Simulation summary

formula, space group, system, method, remark, Fermi-contact hyperfine coupling a for silicon-29 [MHz], anisotropic ²⁹Si hyperfine constant b (A∥ = a + 2b) [MHz]
3C-SiC, F-43m, "Rh on Si's site, 3C polytype, charge 0, spin 1/2, about C3v symmetry, nucleus: Si with 4 C at 1.86 to 1.89 Å, 3.1 Å from the atom with the most spin, mean of 3 alike", DD-PBE0 on HSE06 geometries, the isotropic part lacks core polarization, 10.9, -0.32
α-quartz silicon(IV) oxide, -, "substitutional hafnium impurity at the silicon site paired with a substitutional aluminum impurity at the silicon site, charge 0, spin 1/2, about C1 symmetry, nucleus: Si with 4 O at 1.60 to 1.62 Å, 4.75 Å from the atom with the most spin", DD-PBE0 on HSE06 geometries, "HSE06, which gave the structure, may spread the hole too far; the isotropic part lacks core polarization", 0.50, -0.13
beta-Si3N4, P63/m, "Si on N's site next to Ti on Si's site, charge 0, spin 1/2, on the N site with 3 Si at a mean 1.73 Å, about Cs symmetry, nucleus: Si with 4 N at 1.71 to 1.75 Å, 3.48 Å from the atom with the most spin, mean of 2 alike", DD-PBE0 on HSE06 geometries, the isotropic part lacks core polarization, -12.6, -0.86
elemental silicon (Si), -, "oxygen interstitial defect paired with selenium at a substitutional site, charge +1, spin 1/2, about Cs symmetry, nucleus: Si with 3 Si at 2.34 Å and 1 Se at 2.43 Å, 4.22 Å from the atom with the most spin", r²SCAN on HSE06 geometries, probably depends on the cell's size; the isotropic part lacks core polarization, -11.5, -7.36
zircon (ZrSiO4), -, "substitutional yttrium impurity at the zirconium site paired with a substitutional fluorine impurity at the oxygen site, charge +1, spin 1/2, about C1 symmetry, nucleus: Si with 4 O at 1.62 to 1.66 Å, 3.03 Å from the atom with the most spin", PBEsol on HSE06 geometries, the isotropic part lacks core polarization, 9.60, -0.37
zinc-blende SiGe, F-43m, "Au on Si's site, an ordered alloy, charge +1, spin 1, about C1 symmetry, nucleus: Si with 4 Ge at 2.38 to 2.42 Å, 3.98 Å from the atom with the most spin", r²SCAN on HSE06 geometries, the ground state is unsure; the isotropic part lacks core polarization, -7.09, -1.80
monoclinic hafnium dioxide, -, "substitutional tungsten impurity at the hafnium site paired with a substitutional silicon impurity at the hafnium site, charge +1, spin 1/2, about C1 symmetry, nucleus: Si with 4 O at 1.64 to 1.71 Å, part of the defect, 3.82 Å from the atom with the most spin", DD-PBE0 on HSE06 geometries, the isotropic part lacks core polarization, -0.54, -0.29
disilicon dinitride oxide (Si2N2O), Cmc21, "substitutional boron impurity at the silicon site paired with a substitutional aluminum impurity at the silicon site, charge 0, spin 1, about C1 symmetry, nucleus: Si with 1 O at 1.60 Å and 3 N at 1.70 to 1.81 Å, 4.29 Å from the atom with the most spin", r²SCAN on HSE06 geometries, the isotropic part lacks core polarization, 13.0, 0.25